Computed values

Q: What does r2SCAN give for Sr2ScSbO6 [Fm-3m, no. 225]?
A: The electronic permittivity is 3.87, the lowest optical vibration at Γ is -138 cm⁻¹ and the highest vibration at Γ, with the longitudinal shift is 824 cm⁻¹.

Q: What does r2SCAN give for full-Heusler Fe2NbAl [Fm-3m, no. 225]?
A: The computed least direct gap is 0.60 eV.

Q: What does r2SCAN give for Cs2PbF6 [P-3m1, no. 164]?
A: The electronic permittivity is 2.35, the lowest optical vibration at Γ is 58 cm⁻¹ and the highest vibration at Γ, with the longitudinal shift is 506 cm⁻¹.

Task: estimate the HSE06 result for chalcopyrite BeSnAs2 [I-42d, no. 122].
Answer: volume 22.1 Å³/atom